First-principles data

| formula | space group | case | theory | result |
|---|---|---|---|---|
| rhombohedral In5Ga2Sb3As4 | R3m | - | GGA-PBEsol | lowest zone-center optical phonon frequency (negative if imaginary) 21.64 cm⁻¹ |
| orthorhombic CsMgAgTe2 | Cmme | - | SevenNet-0 (machine-learned potential) | lowest zone-center optical phonon frequency (negative if imaginary) 16.24 cm⁻¹ |
| monoclinic Ta2W2Mo | C2/m | - | EAM (force field) | lowest zone-center optical phonon frequency (negative if imaginary) 90.52 cm⁻¹ |
| trigonal Sn2PtS3Se3 | P3m1 | - | rVV10 | lowest zone-center optical phonon frequency (negative if imaginary) 22.65 cm⁻¹ |
| cubic Ru3Si | Fm-3m | - | PET-OMat-S (machine-learned potential) | lowest zone-center optical phonon frequency (negative if imaginary) 138.7 cm⁻¹ |
| monoclinic SrBi2O4 | C2/m | (100) in-plane biaxial strain of +1.5%, no out-of-plane cell relaxation | PET-OMAD-S+D3(BJ) (machine-learned potential) | lowest zone-center optical phonon frequency (negative if imaginary) 43.03 cm⁻¹ |
| hexagonal La2Ni2SiAs | P-6m2 | - | GGA-PBEsol | lowest zone-center optical phonon frequency (negative if imaginary) 82.53 cm⁻¹; basal-plane resistivity due to electron-phonon scattering at room temperature 30.12 μΩ cm; e-ph resistivity at room temperature (I ∥ c) 464.3 μΩ cm; electron-phonon coupling parameter 0.311; electron mean free path at room temperature 6.020 nm |
| BaZrPt | P4/nmm | - | GGA-PBEsol | lowest zone-center optical phonon frequency (negative if imaginary) 52.11 cm⁻¹; basal-plane resistivity due to electron-phonon scattering at room temperature 28.75 μΩ cm; e-ph resistivity at room temperature (I ∥ c) 46.38 μΩ cm; electron-phonon coupling parameter 0.397; electron mean free path at room temperature 4.774 nm |